Calculated properties

formula, symmetry, system, method, remark, result
SnB4S7, Pmn21, "gap: HSE06, wavelength: 532, pitch: 239, height: 266", an index that was given by hand, with an index that was given by hand, efficiency of one zone of a flat lens at a wavelength of 532 nm 74.8 %; Re(ñ) of the film at 532 nm 2.78; extinction coefficient κ of the film at a wavelength of 532 nm 0.00
BaBi2O4, C2/m, "gap: HSE06, wavelength: 532, pitch: 239, height: 266", "Meep, on r2SCAN with the gap of HSE06", -, efficiency of one zone of a flat lens at a wavelength of 532 nm 32 %
HgIn2S4, Fd-3m, "gap: HSE06, wavelength: 532, pitch: 239, height: 266", an index that was given by hand, with an index that was given by hand, efficiency of one zone of a flat lens at a wavelength of 532 nm 39.8 %; Re(ñ) of the film at 532 nm 2.98; extinction coefficient κ of the film at a wavelength of 532 nm 0.12
RbTl3Te2O6, P321, -, "Meep, on r2SCAN with the gap of HSE06", -, efficiency of one zone of a flat lens at a wavelength of 532 nm 33.9 %
Al3BN4, Cm, -, "Meep, on r2SCAN with the gap of HSE06", -, efficiency of one zone of a flat lens at a wavelength of 532 nm 30.6 %
tellurium dioxide, P212121, -, "Meep, on r2SCAN+rVV10 with the gap of HSE06", -, efficiency of one zone of a flat lens at a wavelength of 532 nm 41.3 %
Ta2Bi4O11, P-1, "gap: G0W0, wavelength: 532, pitch: 239, height: 266", "Meep, on r2SCAN with the gap of G0W0@r2SCAN", -, efficiency of one zone of a flat lens at a wavelength of 532 nm 50.1 %
bismuth scandate, R3c, -, "Meep, on r2SCAN with the gap of HSE06", -, efficiency of one zone of a flat lens at a wavelength of 532 nm 50.4 %